Si(111) with an overlayer of SiO2 (model 2), Si atom (bonded to 4 O at 1.61 to 1.63 Å; 1.4 Å into the amorphous SiO2 from the interface) in a stack / r²SCAN ΔSCF on HSE06 geometries (remark: atoms' shifts narrowly missed their lab check; one small model of the interface; the frozen core made Si's shifts 12% too large in test molecules; includes this model's interface dipole) / EB − ⟨EB⟩ for Si 2p (average taken inside the Si layer): 3.59 eV
amorphous SiO2 between TaN(001) electrodes with 4.0 more O per nm², Si atom (bonded to 4 O at 1.61 to 1.65 Å; 5.5 Å into the amorphous SiO2 from the electrode's outer plane) in a stack / PBEsol ΔSCF on r²SCAN geometries (remark: atoms' shifts narrowly missed their lab check; one small model of the interface; the shift's zero is unsure by a few tenths of an eV; the frozen core made Si's shifts 12% too large in test molecules) / Si 2p core-electron binding energy shift (ΔCEBE), zeroed at the mean for amorphous SiO2 lying 3 to 5.5 Å from the metal: 0.24 eV / initial-state part of the Si 2p XPS chemical shift, measured from the mean peak position 3–5.5 Å away from the metal in the amorphous SiO2: 0.25 eV / final-state screening component of the Si 2p XPS shift relative to the mean line 3–5.5 Å into the amorphous SiO2 from the metal: -0.01 eV
bilayer of a-HfO2 on top of a-SiO2, Si atom (bonded to 4 O at 1.59 to 1.71 Å; 2.3 Å from the defect's centre; 1.8 Å into the amorphous SiO2 from the interface) at interstitial H (charge +1; 2.3 Å into the amorphous SiO2 from the interface) in a stack / HSE06 ΔSCF (remark: atoms' shifts narrowly missed their lab check; one small model of the interface; includes a wider rearrangement of the stack; atoms move off their sites; the frozen core made Si's shifts 12% too large in test molecules) / Si 2p CLS vs. the same atom with the defect absent: 0.51 eV
(001) silicon with HfO2 over a nitrogen-containing SiO2 interlayer, Si atom (bonded to 3 Si at 2.38 to 2.40 Å; 0.0 Å from the defect's centre; 0.2 Å into the Si from the Si/SiO2 interface at the channel's lower face) at a Si dangling bond (backed by three Si) (charge -1; 0.2 Å into the Si from the Si/SiO2 interface at the channel's lower face) in a stack / r²SCAN ΔSCF on HSE06 geometries (remark: atoms' shifts narrowly missed their lab check; one small model of the interface; the frozen core made Si's shifts 12% too large in test molecules) / Si 2p CLS vs. the same atom with the defect absent: -1.47 eV
sinoite (disilicon dinitride oxide), defect pair of antisite oxygen on the nitrogen sublattice and antisite oxygen on the nitrogen sublattice (O_N–O_N), charge -2, atom: Si with 1 O at 1.67 Å and 2 N at 1.78 to 1.82 Å, 1.7 Å from the defect / PBEsol ΔSCF on r²SCAN geometries (remark: such values missed their lab check; the frozen core may make Si's shifts 10 to 20% too large) / Si 2p core-electron binding energy shift (ΔCEBE) relative to the pristine lattice: -2.82 eV
diamond cubic Si [Fd-3m], interstitial Si, charge +2, atom: Si with 10 Si at 2.46 to 2.78 Å, part of the defect / PBEsol ΔSCF on r²SCAN geometries (remark: such values missed their lab check; one k-point can split like atoms by about 0.3 eV; the frozen core may make Si's shifts 10 to 20% too large) / Si 2p core-electron binding energy shift (ΔCEBE) relative to the pristine lattice: 1.77 eV
m-hafnium oxide, defect pair of a tin substitutional on hafnium and a silicon substitutional on hafnium (Sn_Hf–Si_Hf), charge 0, atom: Si with 4 O at 1.65 to 1.69 Å, part of the defect / PBEsol ΔSCF on r²SCAN geometries (remark: such values missed their lab check; the frozen core may make Si's shifts 10 to 20% too large) / Si 2p binding energy minus that of silicon substituting for hafnium in charge state 0: -0.13 eV
SiO2/Si0.75Ge0.25(001) strained to Si, Si atom (bonded to 4 O at 1.62 to 1.63 Å; 4.1 Å into the amorphous SiO2 from the interface) in a stack / r²SCAN ΔSCF on HSE06 geometries (remark: atoms' shifts narrowly missed their lab check; one small model of the interface; the alloy is an ordered stand-in; the frozen core made Si's shifts 12% too large in test molecules; includes this model's interface dipole) / Si 2p binding energy shift relative to the average inside the Si0.75Ge0.25 layer: 4.52 eV